DFT results

Compound & Space group & System & Functional & N(E) within ~0.2 eV of EF [states/eV per atom] & Degree of spin polarisation around EF [%] & Largest atomic spin magnetic moment [μB] \\
\hline
Mn2Pd4InAs & R-3m & on the lattice of Mn2Pd4InSb & DFT-r2SCAN & 0.366 & -16.17 & 4.356 \\